BaZnTi2O6 [C2/c]
functional: DFT-r2SCAN
Froehlich coupling parameter of the electron polaron: 7.06
Fröhlich coupling constant α for holes: 4.98
stabilisation energy of the hole polaron: 309 meV
mean polar LO phonon energy: 56 meV

MgZnSe<sub>2</sub> [P3m1]
functional: r2SCAN+rVV10 and r2SCAN
Froehlich coupling parameter of the electron polaron: 0.532
e⁻ polaron binding energy: 19 meV
e⁻ polaron eff. mass: 0.18 m_e
Fröhlich coupling constant α for holes: 1.28
stabilisation energy of the hole polaron: 46 meV
polaron-renormalized hole effective mass: 1.5 m_e

TlErSe<sub>2</sub> [R-3m]
functional: r2SCAN+rVV10 and r2SCAN
Froehlich coupling parameter of the electron polaron: 2.26
e⁻ polaron binding energy: 46 meV
e⁻ polaron eff. mass: 1.4 m_e
Fröhlich coupling constant α for holes: 1.23
stabilisation energy of the hole polaron: 25 meV
polaron-renormalized hole effective mass: 0.33 m_e

ZnSe [R3m]
functional: DFT-r2SCAN
Froehlich coupling parameter of the electron polaron: 0.381
e⁻ polaron binding energy: 12 meV
e⁻ polaron eff. mass: 0.14 m_e
Fröhlich coupling constant α for holes: 0.880
stabilisation energy of the hole polaron: 27 meV
polaron-renormalized hole effective mass: 0.95 m_e

Ca<sub>2</sub>LaSbO<sub>6</sub> [P2<sub>1</sub>/c]
functional: DFT-r2SCAN
Froehlich coupling parameter of the electron polaron: 3.69
e⁻ polaron binding energy: 201 meV
e⁻ polaron eff. mass: 2.1 m_e
Fröhlich coupling constant α for holes: 5.69
mean polar LO phonon energy: 51 meV

SnF4 [I4/mmm]
functional: r2SCAN+rVV10 and r2SCAN
Froehlich coupling parameter of the electron polaron: 3.98
e⁻ polaron binding energy: 185 meV
e⁻ polaron eff. mass: 1.4 m_e
Fröhlich coupling constant α for holes: 10.9
mean polar LO phonon energy: 44 meV

Li2TaO3 [C2/m]
functional: DFT-r2SCAN
Froehlich coupling parameter of the electron polaron: 3.18
e⁻ polaron binding energy: 219 meV
e⁻ polaron eff. mass: 3.8 m_e
Fröhlich coupling constant α for holes: 3.45
stabilisation energy of the hole polaron: 241 meV
polaron-renormalized hole effective mass: 4.3 m_e

Sr<sub>2</sub>MgBiSb [Cmc2<sub>1</sub>]
functional: r2SCAN+rVV10 and r2SCAN
Froehlich coupling parameter of the electron polaron: 0.731
e⁻ polaron binding energy: 14 meV
e⁻ polaron eff. mass: 0.35 m_e
Fröhlich coupling constant α for holes: 0.816
stabilisation energy of the hole polaron: 16 meV
polaron-renormalized hole effective mass: 0.46 m_e

KLaSiS<sub>4</sub> [P2<sub>1</sub>]
functional: r2SCAN+rVV10 and r2SCAN
Froehlich coupling parameter of the electron polaron: 3.92
e⁻ polaron binding energy: 104 meV
e⁻ polaron eff. mass: 3.8 m_e
mean polar LO phonon energy: 25 meV

Tl<sub>6</sub>TeO<sub>6</sub> [R-3]
functional: DFT-r2SCAN
Froehlich coupling parameter of the electron polaron: 2.40
e⁻ polaron binding energy: 78 meV
e⁻ polaron eff. mass: 1.5 m_e
mean polar LO phonon energy: 31 meV

Ba<sub>3</sub>ZnON<sub>2</sub> [P4/mmm]
functional: DFT-r2SCAN
Froehlich coupling parameter of the electron polaron: 2.59
e⁻ polaron binding energy: 95 meV
e⁻ polaron eff. mass: 1.1 m_e
mean polar LO phonon energy: 36 meV

LiNd<sub>2</sub>HO<sub>3</sub> [Immm]
functional: DFT-r2SCAN
Froehlich coupling parameter of the electron polaron: 1.68
e⁻ polaron binding energy: 116 meV
e⁻ polaron eff. mass: 0.71 m_e
Fröhlich coupling constant α for holes: 2.63
stabilisation energy of the hole polaron: 188 meV
polaron-renormalized hole effective mass: 2.0 m_e